1. amorphous oxide of In and Zn in the atomic ratio 2:1, O atom (bonded to 1 In and 2 Zn at 1.94 to 2.05 Å), defect-free, melt-quenched sample 2: LAK on r²SCAN geometries (remark: such values missed their lab check; a learned potential made the glass) quadrupole coupling C_Q of ¹⁷O -4.75 MHz
2. amorphous oxide of In and Zn in the atomic ratio 1:5, O atom (bonded to 1 In and 3 Zn; 2.58 Å from the defect) at interstitial H (charge -1; as H on metal; nearest metals Zn at 1.6 Å, Zn at 1.7 Å, Zn at 2.4 Å, Zn at 2.6 Å and Zn at 3.1 Å): DFT-r2SCAN (remark: such values missed their lab check; a learned potential made the glass; usually not the lowest form at this charge) quadrupole coupling C_Q of ¹⁷O 4.93 MHz, field-gradient asymmetry η 0.48
3. non-crystalline In–Ga–Zn oxide with [In]:[Ga]:[Zn] = 4:2:3, O atom (bonded to 2 In and 2 Zn; 3.01 Å from the defect) at interstitial H (charge -1; as H on metal; nearest metals Zn at 1.7 Å, In at 2.0 Å, Zn at 2.4 Å, Ga at 3.2 Å and In at 3.2 Å): LAK on r²SCAN geometries (remark: such values missed their lab check; a learned potential made the glass; usually not the lowest form at this charge) quadrupole coupling C_Q of ¹⁷O -0.69 MHz
4. non-crystalline In–Ga–Zn oxide with [In]:[Ga]:[Zn] = 2:1:1, O atom (bonded to 4 In; 2.86 Å from the defect) at interstitial H (charge -1; as H on metal; nearest metals Ga at 1.9 Å, In at 2.0 Å, Zn at 2.5 Å, In at 3.0 Å and In at 3.1 Å): HSE06 on r²SCAN geometries (remark: such values missed their lab check; a learned potential made the glass; usually not the lowest form at this charge) quadrupole coupling C_Q of ¹⁷O 2.47 MHz
5. amorphous oxide of In and Ga in the atomic ratio 1:1, O atom (bonded to 2 In and 1 Ga at 1.95 to 2.07 Å), defect-free, melt-quenched sample 1: DFT-r2SCAN (remark: such values missed their lab check; a learned potential made the glass) quadrupole coupling C_Q of ¹⁷O 5.62 MHz, field-gradient asymmetry η 0.30
6. non-crystalline In–Ga–Zn oxide with [In]:[Ga]:[Zn] = 3:1:2, O atom (bonded to 3 In; 3.53 Å from the defect) at an O vacancy (charge 0; the missing O was bonded to 1 In, 1 Ga and 2 Zn; nearest metals Ga at 1.8 Å, Zn at 1.9 Å, Zn at 2.4 Å, In at 2.5 Å and In at 3.4 Å): DFT-r2SCAN (remark: such values missed their lab check; a learned potential made the glass) quadrupole coupling C_Q of ¹⁷O 4.61 MHz, field-gradient asymmetry η 0.48
7. amorphous InGaZnO4, O atom (bonded to 3 Ga; 2.72 Å from the defect) at an O vacancy (charge +2; the missing O was bonded to 1 In and 2 Ga; nearest metals In at 2.1 Å, Ga at 2.6 Å, Ga at 2.7 Å, Ga at 2.8 Å and Zn at 3.0 Å): HSE06 on r²SCAN geometries (remark: such values missed their lab check; a learned potential made the glass; includes a lasting rearrangement of the glass) quadrupole coupling C_Q of ¹⁷O 4.91 MHz
8. non-crystalline In–Ga–Zn oxide with [In]:[Ga]:[Zn] = 2:2:1, O atom (neighbours In at 2.12 Å (which has 5 O), In at 2.15 Å (5 O), In at 2.27 Å (6 O), In at 2.40 Å (5 O); 2.55 Å from the defect) at interstitial H (charge -1; as H on metal; nearest metals In at 1.9 Å, In at 2.0 Å, In at 2.8 Å, In at 3.1 Å and In at 3.4 Å): LAK on r²SCAN geometries (remark: such values missed their lab check; a learned potential made the glass; usually not the lowest form at this charge) quadrupole coupling C_Q of ¹⁷O 2.06 MHz, field-gradient asymmetry η 0.87
9. non-crystalline In–Ga–Zn oxide with [In]:[Ga]:[Zn] = 1:3:2, O atom (bonded to 2 Ga and 1 Zn; 2.67 Å from the defect) at an O vacancy holding one H (charge -1; as H on metal; the missing O was bonded to 2 In and 1 Ga; nearest metals In at 1.4 Å, In at 1.8 Å, Ga at 2.3 Å, Zn at 3.4 Å and Zn at 3.4 Å): DFT-r2SCAN (remark: such values missed their lab check; a learned potential made the glass; metals trap two of the electrons, and in HSE06 such forms are almost never as stable as charge +1) quadrupole coupling C_Q of ¹⁷O 5.27 MHz, field-gradient asymmetry η 0.38
10. non-crystalline In–Ga–Zn oxide with [In]:[Ga]:[Zn] = 1:1:4, O atom (bonded to 4 Zn; 2.93 Å from the defect) at an O vacancy holding one H (charge -1; as H on metal; the missing O was bonded to 1 In and 2 Zn; nearest metals Zn at 1.9 Å, Zn at 1.9 Å, In at 2.5 Å, Zn at 3.0 Å and Ga at 3.1 Å): LAK on r²SCAN geometries (remark: such values missed their lab check; a learned potential made the glass; metals trap two of the electrons, and in HSE06 such forms are almost never as stable as charge +1; includes a lasting rearrangement of the glass) quadrupole coupling C_Q of ¹⁷O -1.68 MHz
11. amorphous oxide of In and Ga in the atomic ratio 2:1, O atom (bonded to 2 In and 1 Ga; 3.22 Å from the defect) at interstitial H (charge -1; as H on metal; nearest metals In at 1.9 Å, In at 2.0 Å, In at 2.4 Å, Ga at 2.7 Å and Ga at 3.2 Å): LAK on r²SCAN geometries (remark: such values missed their lab check; a learned potential made the glass; usually not the lowest form at this charge) quadrupole coupling C_Q of ¹⁷O 3.18 MHz
12. amorphous In-Ga-Zn oxide (In:Ga:Zn = 2:1:2), O atom (bonded to 1 In, 1 Ga and 2 Zn at 1.87 to 2.16 Å), defect-free, quenched sample 2: r²SCAN with semicore states (remark: such values missed their lab check; a learned potential made the glass; the sign means little, as η is near 1) quadrupole coupling C_Q of ¹⁷O 2.54 MHz
13. non-crystalline In–Ga–Zn oxide with [In]:[Ga]:[Zn] = 5:1:6, O atom (bonded to 4 Zn; 3.41 Å from the defect) at an O vacancy (charge 0; the missing O was bonded to 2 In and 2 Zn; nearest metals Zn at 2.1 Å, In at 2.3 Å, Zn at 2.3 Å, In at 2.5 Å and Zn at 2.9 Å): DFT-r2SCAN (remark: such values missed their lab check; a learned potential made the glass; it may ionize in a larger cell) quadrupole coupling C_Q of ¹⁷O 1.67 MHz, field-gradient asymmetry η 0.28
14. amorphous In-Ga-Zn oxide (In:Ga:Zn = 1:2:1), O atom (of a hydroxyl; neighbours Ga at 1.89 Å (which has 4 O), Ga at 2.19 Å (5 O); H at 0.999 Å; 1.0 Å from the defect) at an O vacancy holding two H (charge +2; as one H on metal and a hydroxyl; the missing O was bonded to 1 In, 2 Ga and 1 Zn; nearest metals Ga at 1.7 Å, Ga at 2.2 Å, In at 2.4 Å, Zn at 2.5 Å and Zn at 3.6 Å): LAK on r²SCAN geometries (remark: such values missed their lab check; a learned potential made the glass) quadrupole coupling C_Q of ¹⁷O 5.32 MHz, field-gradient asymmetry η 0.58
15. non-crystalline In–Ga–Zn oxide with [In]:[Ga]:[Zn] = 1:3:6, O atom (bonded to 1 In and 3 Zn; 3.41 Å from the defect) at an O vacancy holding one H (charge +1; as H on metal; the missing O was bonded to 2 Ga and 2 Zn; nearest metals Ga at 1.9 Å, Zn at 2.1 Å, Zn at 2.5 Å, Ga at 3.0 Å and Zn at 3.1 Å): DFT-r2SCAN (remark: such values missed their lab check; a learned potential made the glass; the sign means little, as η is near 1) quadrupole coupling C_Q of ¹⁷O 2.61 MHz, field-gradient asymmetry η 0.91
16. amorphous oxide of In and Zn in the atomic ratio 5:1, O atom (bonded to 3 In and 1 Zn at 2.01 to 2.28 Å), defect-free, melt-quenched sample 1: r²SCAN with semicore states (remark: such values missed their lab check; a learned potential made the glass) quadrupole coupling C_Q of ¹⁷O -3.17 MHz
17. non-crystalline In–Ga–Zn oxide with [In]:[Ga]:[Zn] = 4:1:1, O atom (bonded to 3 In and 1 Zn; 3.97 Å from the defect) at interstitial H (charge -1; as a hydroxyl; nearest metals Zn at 2.3 Å, In at 2.5 Å, In at 2.6 Å, In at 2.6 Å and In at 2.8 Å): DFT-r2SCAN (remark: such values missed their lab check; a learned potential made the glass; it may ionize in a larger cell; metals trap two of the electrons, and in HSE06 such forms are almost never as stable as charge +1) quadrupole coupling C_Q of ¹⁷O 4.17 MHz, field-gradient asymmetry η 0.44
18. non-crystalline In–Ga–Zn oxide with [In]:[Ga]:[Zn] = 1:4:1, O atom (bonded to 2 Ga and 1 Zn; 3.32 Å from the defect) at an O vacancy (charge 0; the missing O was bonded to 3 Ga; nearest metals Ga at 1.5 Å, Ga at 1.7 Å, Ga at 2.3 Å, Ga at 3.1 Å and Zn at 3.1 Å): LAK on r²SCAN geometries (remark: such values missed their lab check; a learned potential made the glass) quadrupole coupling C_Q of ¹⁷O 5.16 MHz
19. amorphous In2O3, O atom (bonded to 4 In at 2.06 to 2.18 Å), defect-free, quenched sample 2: r²SCAN with semicore states (remark: such values missed their lab check; a learned potential made the glass) quadrupole coupling C_Q of ¹⁷O 1.50 MHz
20. amorphous In-Ga-Zn oxide (In:Ga:Zn = 1:1:2), O atom (bonded to 2 In and 2 Zn at 1.96 to 2.30 Å), defect-free, quenched sample 1: LAK on r²SCAN geometries (remark: such values missed their lab check; a learned potential made the glass) quadrupole coupling C_Q of ¹⁷O -1.86 MHz
21. amorphous oxide of In and Zn in the atomic ratio 1:1, O atom (bonded to 1 In and 3 Zn; 3.25 Å from the defect) at an O vacancy holding one H (charge +1; as H on metal; the missing O was bonded to 1 In and 3 Zn; nearest metals Zn at 1.9 Å, Zn at 2.0 Å, Zn at 2.2 Å, In at 2.4 Å and Zn at 3.0 Å): LAK on r²SCAN geometries (remark: such values missed their lab check; a learned potential made the glass) quadrupole coupling C_Q of ¹⁷O -2.07 MHz
22. amorphous In-Ga-Zn oxide (In:Ga:Zn = 3:1:1), O atom (bonded to 2 In and 1 Zn; 3.64 Å from the defect) at an O vacancy holding one H (charge +1; as H on metal; the missing O was bonded to 2 In and 1 Zn; nearest metals In at 1.9 Å, In at 2.2 Å, Zn at 3.0 Å, Ga at 3.2 Å and In at 3.7 Å): LAK on r²SCAN geometries (remark: such values missed their lab check; a learned potential made the glass; includes a lasting rearrangement of the glass) quadrupole coupling C_Q of ¹⁷O 4.01 MHz
23. amorphous Ga-Zn oxide (Ga:Zn = 1:2), O atom (bonded to 1 Ga and 2 Zn at 1.81 to 1.94 Å) (the higher in coupling of 2 such), defect-free, quenched sample 1: HSE06 on r²SCAN geometries (remark: such values missed their lab check; a learned potential made the glass) quadrupole coupling C_Q of ¹⁷O 5.01 MHz
24. amorphous In-Ga-Zn oxide (In:Ga:Zn = 2:1:3), O atom (bonded to 1 In, 1 Ga and 2 Zn; 3.66 Å from the defect) at an O vacancy holding two H (charge 0; as two H on metals; the missing O was bonded to 1 In, 1 Ga and 2 Zn; nearest metals Ga at 1.9 Å, Zn at 2.1 Å, Zn at 2.1 Å, In at 2.4 Å and Zn at 3.3 Å): HSE06 on r²SCAN geometries (remark: such values missed their lab check; a learned potential made the glass; the sign means little, as η is near 1) quadrupole coupling C_Q of ¹⁷O -2.22 MHz